clean Ru(0001), reaction HfCp(OMe)3 → C8H13HfO3* + H* (by C-H scission; HfCp(OMe)3 = (cyclopentadienyl)trimethoxohafnium) at a full inhibitor layer of butanethiol (bound by BuSH → C4H9S* + ½ H2; 5.7 per nm²), less one molecule per cell,, 1.57 nm² surface unit cell | r2SCAN+rVV10 (remark: not checked against measurements; an unconfirmed saddle) | apparent activation energy relative to the separated reactants: 0.65 eV | activation energy Ea referenced to the adsorbed state: 1.39 eV | transition-state destabilization by the inhibitor (positive if raised), inhibited minus uninhibited surface at their respective best sites: 3.13 eV
a-Al₂O₃ with an OH site density of 7.2 sites/nm², reaction O-H* + Mo(NtBu)2(NMe2)2 → O-Mo(NtBu)2(NMe2)* + HNMe2 (Mo(NtBu)2(NMe2)2 = bis(tert-butylimido)bis(dimethylamido)molybdenum) at a full inhibitor layer of (dimethylamino)trimethylsilane (bound by SiMe3(NMe2) + H* → SiC3H9* + C2H7N; 2.7 per nm²), 1.11 nm² surface unit cell | ωB97M-V//r2SCAN+rVV10 (remark: not checked against measurements; one patch of a glass that a learned potential made; the slab has a lower form) | apparent activation energy relative to the separated reactants: 1.84 eV | transition-state destabilization by the inhibitor (positive if raised), inhibited minus uninhibited surface at their respective best sites: 3.09 eV | reaction energy to the adsorbed products, relative to the separated reactants: 1.05 eV | reaction energy to the fully separated products, referenced to the separated reactants: 0.54 eV
a-SiO₂ with an OH site density of 4.1 sites/nm², reaction O-H* + MoO2Cl2 → O-MoO2Cl* + HCl at a full inhibitor layer of 1,2,4-triazole (bound by triazole + OH* → C2H2N3* + H2O; 3.4 per nm²), less one molecule per cell,, 1.45 nm² surface unit cell | rev-vdW-DF2//r2SCAN+rVV10 (remark: not checked against measurements; one patch of a glass that a learned potential made; the slab has a lower form) | apparent activation energy relative to the separated reactants: -0.03 eV | activation energy Ea referenced to the adsorbed state: 0.90 eV | reaction energy to the fully separated products, referenced to the separated reactants: 0.15 eV
amorphous HfO2 with 6.7 OH per nm², reaction Hf(NMe2)4 → HfC8H24N4(H)* (in which the surface's O-H bond parts, with what it took from the surface in brackets; Hf(NMe2)4 = tetrakis(dimethylamido)hafnium) at a full inhibitor layer of methoxytrimethylsilane (bound by SiMe3(OMe) + H* → SiC3H9* + CH4O; 2.5 per nm²), 1.19 nm² cell | rev-vdW-DF2//r2SCAN+rVV10 (remark: not checked against measurements; an unconfirmed saddle; one patch of a glass that a learned potential made) | apparent activation energy relative to the separated reactants: -0.32 eV | activation energy Ea referenced to the adsorbed state: 0.38 eV | transition-state destabilization by the inhibitor (positive if raised), inhibited minus uninhibited surface at their respective best sites: 1.55 eV